Calculated properties

Compound; Symmetry; Method; Remark; ΔH_mix relative to Tl₅Cl₂Br₃ (C2/m) and In₅Cl₂Br₃ (C2/m) [meV per atom]
Tl3In2Cl2Br3; Cm; r²SCAN; doubtful: the cell and its end members may not have kept one structure; 0.078
TlIn₄Cl₂Br₃; C2/m; optB88-vdW; doubtful: the cell and its end members may not have kept one structure; -0.783